Simulation summary

We ran PBEsol on RbScHf2O6 [P4/mmm] and found that its hole effective mass (harmonic mean over directions) is 1.873 mₑ, its polycrystalline shear modulus in the Voigt-Reuss-Hill approximation is 81.13 GPa, its Young's modulus E in the Hill approximation is 206.3 GPa, its C11 is 307.8 GPa and its C12 is 85.65 GPa.
We ran PBEsol on Zn₃InAlSe₆ [R3, rhombohedral] (+3% biaxial strain parallel to (0001), zero out-of-plane strain) and found that its hole effective mass (harmonic mean over directions) is 0.386 mₑ, its median optical excitation energy is 4.799 eV, its E_strained − E_unstrained is 12.18 meV atom⁻¹ and its average in-plane stress (σxx + σyy)/2 (tensile > 0) is 2.610 GPa.
When CO2 [Pbcn] (at 0.5 GPa) is calculated with rev-vdW-DF2 (remark: doubtful), the hole effective mass (harmonic mean over directions) is 2.897 mₑ.
We ran SCAN on Cd2Al3GaTe8 [C2] and found that its hole effective mass (harmonic mean over directions) is 0.340 mₑ.
We ran PBEsol on LaYO₃ [Imma, orthorhombic] ((100) biaxial strain, ε = -2%) (remark: doubtful) and found that its hole effective mass (harmonic mean over directions) is 1.081 mₑ.
When RbLi₂BrCl₂ [Immm, orthorhombic] is calculated with r2SCAN+rVV10 (remark: doubtful), the hole effective mass (harmonic mean over directions) is 1.460 mₑ.
We ran r2SCAN+D3(BJ) on C₄H₅IN₂O [P1̄, triclinic] and found that its hole effective mass (harmonic mean over directions) is 3.130 mₑ.
We ran PBEsol on Ba2ScBiO6 [R-3] (on the lattice of Pb2ScBiO6) (remark: doubtful) and found that its hole effective mass (harmonic mean over directions) is 2.363 mₑ.